compound, functional, result
OsSi(100) on top of RuSi(100), r2SCAN+rVV10 with HSE06 band edges, valence band offset ΔEv (positive if lower in RuSi) 0.183 eV; conduction band offset ΔEc (positive if lower in RuSi) 0.281 eV
"LiCl(100) on top of ZnP2(001), lattice match 2", r2SCAN+rVV10 with HSE06 band edges, valence band offset ΔEv (positive if lower in ZnP2) -3.16 eV; conduction band offset ΔEc (positive if lower in ZnP2) 2.61 eV